Formula & Space group & Method & a-axis electron effective mass [m_0] & m$_e$* along b [m_0] & c-axis electron effective mass [m_0] \\
\hline
BaYCuS$_3$ & Cmcm, no. 63 & r2SCAN & 0.37 & 0.84 & 0.97 \\